First-principles data

Compound	Symmetry	Case	Theory	Remark	Surface energy [J/m²]
L12 FeNi3	Pm-3m, no. 221	(111) facet, 8.1 Å thick layer	SevenNet-0 (machine-learned potential)	-	1.66
Fe3Co	Immm, no. 71	(010) facet, 5.9 Å thick layer	r²SCAN	doubtful: it includes the strain energy of another functional's geometry	2.63
Ge2BiSbTe5	Cm, no. 8	(010) facet, 9.1 Å thick layer	LDA	doubtful: it includes the strain energy of another functional's geometry	0.33
Al3P2As	P3m1, no. 156	(11-20) facet, 5.9 Å thick layer	MACE-MPA-0 (machine-learned potential)	-	0.76